DFT results

polar orthorhombic Hf0.5Zr0.5O2 (S.G. 29, Pca21), 1.56% O site vacancies, uncompensated, (111) film at -2% biaxial strain, one quasi-random Hf16Zr16O63 cell
functional: r²SCAN+rVV10
average Bader charge of Hf: 2.72 e
average Bader charge of Zr: 2.61 e
average Bader charge of O: -1.36 e

antipolar orthorhombic Pbca HfO2, clamped to the polar phase's (001) plane at +1% biaxial strain, in its own lowest orientation
functional: r²SCAN+rVV10
average Bader charge of Hf: 2.73 e
average Bader charge of O: -1.37 e

monoclinic polymorph of Hf0.5Zr0.5O2 (space group P21/c), clamped to the polar phase's (001) plane at +3% biaxial strain, in its own lowest orientation, one quasi-random Hf16Zr16O64 cell
functional: r²SCAN+rVV10
average Bader charge of Hf: 2.72 e
average Bader charge of Zr: 2.68 e
average Bader charge of O: -1.35 e

vacancy-compensated N-doped HfO2 (monoclinic, P21/c) with 6.25% N on anion sites and 3.12% vacancies on O sites, stress-free, Hf32O58N4 cell
functional: r²SCAN+rVV10
average Bader charge of Hf: 2.69 e
average Bader charge of O: -1.36 e
average Bader charge of N: -1.76 e